zinc nickel oxide (ZnNi₃O₇) [R3̄, no. 148]; r²SCAN+SOC; valence-band spin-splitting energy: 0.00 meV; valence-band spin-splitting coefficient α: 0.00 eV Å; conduction-band spin splitting: 0.00 meV; SOC-induced spin-splitting parameter α (conduction band): 0.00 eV Å
magnesium gallium arsenide (MgGaAs) [C2, no. 5]; HSE06; computed VBM–CBM gap: 0.5 eV
YRh4Ga6 [P-6m2]; r²SCAN; Re ε_r at 633 nm wavelength: -5.4; imaginary part of the dielectric constant at a wavelength of 633 nm: 18
PdGa2I8 [C2/m]; r²SCAN+rVV10; elastic stiffness C46: 0.0 GPa
cadmium iron oxide (Cd₂Fe₃O₈) [C2, no. 5]; r²SCAN+U; average Bader charge of Cd: 1.40 e; average Bader charge of Fe: 1.96 e; average Bader charge of O: -1.08 e
potassium actinium chloride (KAc₂Cl₇) [R3̄m, no. 166]; r²SCAN+rVV10; EFG V_zz (K): 0.78 ×10²¹ V/m²; EFG asymmetry parameter η at the K site: 0.00; size of the K NMR quadrupolar coupling C_Q: 1.14 MHz; highest NQR transition frequency for K: 0.569 MHz; EFG V_zz (Ac): -18.6 ×10²¹ V/m²; EFG asymmetry parameter η at the Ac site: 0.00
calcium rhodium phosphide (Ca₂Rh₃P₃) [Immm, no. 71]; r²SCAN; B_0: 131 GPa
francium copper aluminum fluoride (FrCuAlF₆) [Imma, no. 74]; r²SCAN; convex hull distance ΔE_hull: 0.0 meV per atom; mass density: 5.42 g/cm³; ΔH_f (incl. SOC): -3.054 eV/atom